First-principles data

compound	symmetry	system	functional	result
cubic Mg<sub>2</sub>SiO<sub>4</sub>	Fd-3m, cubic	uniaxial strain ε = +2% along [001]	rigid-ion Morse (force field)	strain energy per atom 2.565 meV/atom; stress along the uniaxial loading direction (positive for tension) 4.160 GPa
8H-ZnS	P6<sub>3</sub>mc, hexagonal	(0001) plane strained biaxially by -1.5%	GGA-PBEsol	strain energy per atom 4.692 meV/atom; half-trace of the in-plane stress tensor (compression negative) -2.479 GPa
Li2Cu2NCl	Immm	+1.5% biaxial strain in the (010) plane, other dimensions held	SevenNet-l3i5 (machine-learned potential)	strain energy per atom 1.868 meV/atom; half-trace of the in-plane stress tensor (compression negative) 1.210 GPa
In4GaAlN6	Cm	+2% uniaxial strain along [001]	GGA-PBEsol	strain energy per atom 2.867 meV/atom; stress along the uniaxial loading direction (positive for tension) 3.391 GPa